Crystal & Space group & Method & Result \\
\hline
Ca$_{2}$CoAgN & P4/mmm & r²SCAN & formation energy per atom -0.52 eV per atom \\
Cu$_{5}$MnF$_{12}$ & C2/m & r2SCAN+U & splitting between the top valence band and the next same-spin band 0.32 eV \\